{"formula": "reaction 3 WO2Cl2(g) + 2 CH3CH2I(g) → W(s) + 2 WOCl3(g) + 4 CO(g) + 4 H2(g) + 2 HI(g)", "xc": "r²SCAN+rVV10//rev-vdW-DF2", "remark": "this method missed its lab check, putting depositions too far uphill", "electronic energy change of the reaction, ΔE [eV]": 10.79, "Gibbs reaction energy at 200 °C, all gases at 1 bar each [eV]": 4.94, "Gibbs reaction energy at 300 °C, all gases at 1 bar each [eV]": 3.97, "Gibbs reaction energy at 400 °C, all gases at 1 bar each [eV]": 2.98}
{"formula": "reaction Ir(hfac)(CO)2(g) + 5/2 H2(g) + 5 O2(g) → Ir(s) + 7 CO2(g) + 6 HF(g)", "case": "hfac: hexafluoroacetylacetonate", "xc": "r²SCAN+rVV10//rev-vdW-DF2", "remark": "this method missed its lab check, putting depositions too far uphill", "electronic energy change of the reaction, ΔE [eV]": -24.09, "Gibbs reaction energy at 200 °C, all gases at 1 bar each [eV]": -26.87, "Gibbs reaction energy at 300 °C, all gases at 1 bar each [eV]": -27.51, "Gibbs reaction energy at 400 °C, all gases at 1 bar each [eV]": -28.15}
{"formula": "reaction of gaseous ScI3 with 5/6 Si3H8(g) to give solid ScSi, 3/2 SiI2(g) and 10/3 H2(g)", "xc": "rev-vdW-DF2", "remark": "this method missed its lab check, putting depositions too far uphill", "electronic energy change of the reaction, ΔE [eV]": 1.82, "Gibbs reaction energy at 200 °C, all gases at 1 bar each [eV]": 0.16, "Gibbs reaction energy at 300 °C, all gases at 1 bar each [eV]": -0.15, "Gibbs reaction energy at 400 °C, all gases at 1 bar each [eV]": -0.47}